{"formula": "the reaction Ir(EtCp)(chd)* → Ir(cyclo[C(CHCH3)CHCHCHCH])(chd)* + H* on Ir(111) precovered with 5.6 NH per nm²", "case": "1.61 nm² cell, chd: 1,3-cyclohexadiene", "xc": "optB88-vdW//rev-vdW-DF2", "remark": "the same calculation in rev-vdW-DF2 missed its lab check on clean surfaces' barriers; the layer rearranges into a lower form than its reference; the barrier may be too high, as the path starts above the reactants' lowest state; counts from the reactant's rearranged layer; the top may be too high, as its layer is in a higher form than the reactant's; the search may have missed a lower arrangement of the layer", "barrier height from the adsorbed reactant to the transition state [eV]": 1.54}
{"formula": "the reaction Rh(MeCp)* → Rh(cyclo[C(CH2)CHCHCHCH])* + H* on Rh(100)", "xc": "RPBE//rev-vdW-DF2", "remark": "a ligand is bound by another atom than usual; an adsorbate's ring lies on the surface, and has nearly left its metal; the barrier may be too low, as DFT didn't follow the whole path", "barrier height from the adsorbed reactant to the transition state [eV]": 0.55}
{"formula": "reaction AlH3(N(CH3)3)* → AlH3* + N(CH3)3* on Al/Ni-terminated NiAl(110) precovered with 2.1 PF3 per nm²", "case": "0.94 nm² cell", "xc": "optB88-vdW//rev-vdW-DF2", "remark": "the same calculation in rev-vdW-DF2 missed its lab check on clean surfaces' barriers; only an estimate, as no saddle converged", "barrier height from the adsorbed reactant to the transition state [eV]": 0.89, "energy of the activated complex relative to the reactant in the gas phase [eV]": -1.19}
{"formula": "dissociation of adsorbed C2H4 into 2 adsorbed CH2 on the Al-terminated Ni2Al3(10-11) surface", "xc": "RPBE//rev-vdW-DF2", "barrier height from the adsorbed reactant to the transition state [eV]": 1.72, "energy of the activated complex relative to the reactant in the gas phase [eV]": 0.55}
{"formula": "the reaction Ru(hfac)2(CO)2* → Ru(hfac)2(CO)* + CO* on Ru(0001) precovered with 5.0 H per nm²", "case": "1.59 nm² cell, hfac: hexafluoroacetylacetonate", "xc": "rev-vdW-DF2", "remark": "this method missed its lab check on clean surfaces' barriers; the search may have missed a lower arrangement of the layer", "barrier height from the adsorbed reactant to the transition state [eV]": 0.24, "transition-state destabilization relative to the clean surface, both energies referenced to the gas (positive = less stable) [eV]": 0.17}
{"formula": "elementary step Ta(CH3)2* → Ta(CH2)(CH3)* + H* on the N-terminated (10-11) surface of ε-phase TaN", "xc": "optB88-vdW//rev-vdW-DF2", "remark": "the same calculation in rev-vdW-DF2 missed its lab check", "barrier height from the adsorbed reactant to the transition state [eV]": 0.47}
{"formula": "reaction Sc(N(CH3)2)3* → Sc(N(CH3)2)2* + N(CH3)2* on Al/Sc-terminated Al3Sc(111) precovered with 10.3 Sc per nm²", "case": "2.03 nm² cell", "xc": "rev-vdW-DF2", "remark": "this method missed its lab check on clean surfaces' barriers", "barrier height from the adsorbed reactant to the transition state [eV]": 0.65, "energy of the activated complex relative to the reactant in the gas phase [eV]": -3.89, "transition-state destabilization relative to the clean surface, both energies referenced to the gas (positive = less stable) [eV]": -1.88}
{"formula": "reaction Ru(acac)2(CO)* → Ru(acac)(CO)* + acac* on Al/Ru-terminated RuAl(110)", "case": "acac: acetylacetonate", "xc": "rev-vdW-DF2", "remark": "this method missed its lab check", "barrier height from the adsorbed reactant to the transition state [eV]": 0.26}
{"formula": "elementary step Mo(NH2)I4* → MoI4* + NH2* on the Mo/N termination of β-Mo2N(001)", "xc": "optB88-vdW//rev-vdW-DF2", "remark": "the same calculation in rev-vdW-DF2 missed its lab check; close to its periodic image, so may depend on the cell's size; only an estimate, as no saddle converged; a reactant or product has no intact minimum; further bonds break past the saddle", "barrier height from the adsorbed reactant to the transition state [eV]": 0.73}
{"formula": "HCO* → CH* + O* on Mo(110) with 10.7 × 10¹⁴ O atoms/cm² present beforehand", "case": "1.12 nm² cell", "xc": "rev-vdW-DF2", "remark": "this method missed its lab check on clean surfaces' barriers; the layer has a lower arrangement that the search missed", "barrier height from the adsorbed reactant to the transition state [eV]": 0.59, "ETS − E(separately adsorbed products) [eV]": 1.99, "transition-state destabilization relative to the clean surface, both energies referenced to the gas (positive = less stable) [eV]": 0.75}
{"formula": "reaction CH3* → CH2* + H* on Si-terminated TaSi2(10-12) precovered with 7.9 CH3 per nm²", "case": "1.53 nm² cell", "xc": "RPBE//rev-vdW-DF2", "remark": "the surface itself rearranges; the layer rearranges into a higher form than its reference, and a lower one may exist; the layer has a lower arrangement that the search missed", "barrier height from the adsorbed reactant to the transition state [eV]": 0.63}
{"formula": "dissociation of adsorbed SiH3CH3 into adsorbed SiH2CH3 and H on CH3-precovered Co/Si-terminated CoSi(100) (6.8 CH3/nm²)", "case": "1.17 nm² cell", "xc": "optB88-vdW//rev-vdW-DF2", "remark": "the same calculation in rev-vdW-DF2 missed its lab check on clean surfaces' barriers; the layer rearranges into a higher form than its reference, and a lower one may exist", "barrier height from the adsorbed reactant to the transition state [eV]": 0.22, "ETS − E(separately adsorbed products) [eV]": 0.36, "transition-state destabilization relative to the clean surface, both energies referenced to the gas (positive = less stable) [eV]": 0.65}
{"formula": "reaction Al(CH3)3* → Al(CH3)2* + CH3* on Al-terminated θ-CuAl2(001) precovered with 3.8 (Cp) per nm²", "case": "1.83 nm² cell", "xc": "rev-vdW-DF2", "remark": "this method missed its lab check on clean surfaces' barriers; the surface itself rearranges; the barrier may be far too high, as the path may not begin at the reactant's lowest pose; the layer rearranges into a higher form than its reference, and a lower one may exist; the search may have missed a lower arrangement of the layer", "barrier height from the adsorbed reactant to the transition state [eV]": 1.60}
{"formula": "dissociation of adsorbed H2 into 2 adsorbed H on Al-terminated Al3Ta(110) precovered with Ta at 15.8 atoms/nm²", "case": "1.4 nm² cell", "xc": "rev-vdW-DF2", "remark": "this method missed its lab check on clean surfaces' barriers; an adsorbed state may be short-lived; it may split as it lands", "barrier height from the adsorbed reactant to the transition state [eV]": 0.02}
{"formula": "the reaction CHCHCHCH* → CHCHCCH* + H* on Hf/N-terminated HfN(100)", "xc": "rev-vdW-DF2", "remark": "this method missed its lab check", "barrier height from the adsorbed reactant to the transition state [eV]": 1.35}
{"formula": "the reaction CH2CHNCCH2* → CH2CNCCH2* + H* on Co/Si-terminated CoSi2(110)", "xc": "r2SCAN+rVV10//rev-vdW-DF2", "remark": "the same calculation in rev-vdW-DF2 missed its lab check; the surface itself rearranges", "barrier height from the adsorbed reactant to the transition state [eV]": 0.80}